With r2SCAN ΔSCF on r2SCAN+rVV10 geometries, we obtain for a C atom (bonded to 3 H and N; C-N 1.47 Å) of intact adsorbed Sn(NMe2)4 on clean amorphous InGaZnO4 surface (surface coverage 0.86 nm⁻²) (remark: not checked against measurements; one small patch, and a learned potential made the glass) a core-level C 1s binding-energy shift (relative to C bonded to 3 H and N in gaseous Sn(NMe2)4) of 0.70 eV, an initial-state part of the C 1s shift (relative to C bonded to 3 H and N in gaseous Sn(NMe2)4) of 1.96 eV and a final-state (screening) part of the C 1s shift (relative to C bonded to 3 H and N in gaseous Sn(NMe2)4) of -1.26 eV.

Calculations on the aqueous conversion of [WO2(C4H3O6)(OH)(H2O)]²⁻ (distorted octahedral, singlet, ligand bound by 1 alcohol O and 1 carboxyl O, protonated at alcohol O) to [WO2(C4H3O6)(OH)]²⁻ (octahedral, singlet, ligand bound by 1 alcohol O and 2 carboxyl O, protonated at alcohol O) (balanced by liquid water; ligand, in any protonation state: L-tartrate) with PBE0-D3(BJ)/SMD//B3LYP-D4 with no outer waters (remark: not checked against measurements) yield a standard Gibbs energy change at 25 °C of -12.8 kJ/mol.